DFT results

La3TiSb5 in P63/mcm, La and Ti on each other's sites, charge: 0 by r²SCAN+rVV10 => close anti-site pair energy 3.37 eV
tetragonal PTO in P4mm, Pb–Ti antisite pair, charge: 0 by r²SCAN => close anti-site pair energy 1.80 eV
trigonal Ti3O in P-31c, O–Ti antisite pair, charge: 0 by r²SCAN (remark: ends as another defect, in which an exchanged atom lies far from the site that it was given) => close anti-site pair energy 5.82 eV
tetragonal GaSr2BaO4F in I4/mcm, Ba–Sr antisite pair, charge: 0 by r²SCAN => close anti-site pair energy 0.84 eV